Simulation summary

[r2SCAN+rVV10] amorphous HfO₂ surface with an OH density of 6.7 nm⁻², reaction O-H* + Ru(EtCp)2 → O-Ru(EtCp)* + EtCpH (Ru(EtCp)2 = bis(ethylcyclopentadienyl)ruthenium) at a full inhibitor layer of butanethiol (bound by BuSH + OH* → C4H9S* + H2O; 3.3 per nm²), in-plane cell area 1.19 nm² (remark: not checked against measurements; one patch of a glass that a learned potential made; the separated products may be too high): reaction energy between isolated reactants and isolated products = 1.05 eV
[r2SCAN+rVV10] amorphous Si₄₄N₆₂H₂₆ (a model of SiN:H at 20 at.% H concentration), reaction Si-H + NH3 → Si-NH2 + H2 of one molecule with one Si-H bond, for one typical Si–H bond of length 1.46 Å, with Si bound to 1 H and 3 N and the departing H bound to 1 Si (remark: this method missed its lab check on reaction energies; the glass is a bond-switching model): energy change on reaction (starting from the free gas and the empty glass, by-product lost to the gas phase, negative if energetically favoured) = -0.44 eV
[r2SCAN+rVV10//rev-vdW-DF2] the reaction CH3C(CH)O* → CH3C(C)O* + H* on Co(0001) (remark: not checked against measurements): reaction energy relative to isolated adsorbed species, without coadsorbate interactions = 0.64 eV
[rev-vdW-DF2//r2SCAN+rVV10] bare Cu(111) surface, reaction Ru(tmm)(CO)3 → Ru(tmm)(CO)2* + CO* (Ru(tmm)(CO)3 = tricarbonyl(trimethylenemethane)ruthenium) at a full inhibitor layer of 1,3-dimethylimidazol-2-ylidene (bound by IMe → C5H7N2* + ½ H2; 3.4 per nm²), in-plane cell area 1.48 nm² (remark: not checked against measurements): reaction energy before product desorption, relative to the separated reactants = -0.02 eV
[RPBE//r2SCAN+rVV10] clean Si(001)-(2×1) under −1.5% biaxial strain, reaction Si2H6(g) → SiH3* + SiH3* (dissociative adsorption; the two halves go to facing atoms of two dimer rows) at whichever two nearby dimer atoms give the lowest path (bare Si and bare Si), in-plane supercell area 2.29 nm² (remark: not checked against measurements; a state with two lone dangling bonds may have a lower, spin-polarized form): reaction energy relative to the separated reactants = -1.12 eV
[rev-vdW-DF2//r2SCAN+rVV10] amorphous TiO₂ surface with an OH density of 4.1 nm⁻², reaction C4H12NOSi* + H2O → C4H13NOSi + OH* at a full inhibitor layer of bis(dimethylamino)dimethylsilane (bound by SiMe2(NMe2)2 + H* → SiC4H12N* + C2H7N; 2.0 per nm²), in-plane cell area 1.46 nm² (remark: r2SCAN+rVV10 missed its lab check on layers' densities and losses; one patch of a glass that a learned potential made): reaction energy before product desorption, relative to the separated reactants = -0.38 eV, reaction energy between isolated reactants and isolated products = 0.96 eV, byproduct desorption energy, E_des = 1.34 eV
[optB88-vdW//rev-vdW-DF2] the reaction Ir(CH2CHCH2)2(CH2CHCH)* → Ir(CH2CHCH2)2* + CH2CHCH* on Ir(111) (remark: this method puts whole depositions too far uphill): reaction energy relative to isolated adsorbed species, without coadsorbate interactions = -0.48 eV
[r2SCAN+rVV10] amorphous SiO₂ surface with an OH density of 4.1 nm⁻², reaction C2H2N3* + H* → triazole at a full inhibitor layer of 1,2,4-triazole (bound by triazole + OH* → C2H2N3* + H2O; 3.4 per nm²), in-plane cell area 1.45 nm² (remark: this method missed its lab check on layers' densities and losses; one patch of a glass that a learned potential made; the slab has a lower form): energy of reaction to the separated products = 2.02 eV
[RPBE//rev-vdW-DF2] decomposition of surface-bound SiHCH₃ to surface-bound CH₃ and SiH on silicon-terminated tetragonal WSi₂(112) (remark: not checked against measurements): reaction energy relative to isolated adsorbed species, without coadsorbate interactions = -0.27 eV
[RPBE//rev-vdW-DF2] H transfer to the surface, AlH₃(N(CH₃)₃)* → AlH₂(N(CH₃)₃)* + H*, on W(110) (remark: this method puts whole depositions too far uphill): reaction energy relative to isolated adsorbed species, without coadsorbate interactions = -0.15 eV
[rev-vdW-DF2] C₂H₂* dissociation to CHC* + H* on the NiSi(111) surface exposing both Ni and Si (remark: not checked against measurements): reaction energy relative to isolated adsorbed species, without coadsorbate interactions = 0.70 eV
[optB88-vdW//r2SCAN+rVV10] bare TiN(100), reaction Mo(MeCp)(CO)2(NO) → Mo(MeCp)(CO)(NO)* + CO* (Mo(MeCp)(CO)2(NO) = dicarbonyl(methylcyclopentadienyl)(nitrosyl)molybdenum), 1.16 nm² cell (remark: not checked against measurements): reaction energy before product desorption, relative to the separated reactants = -1.82 eV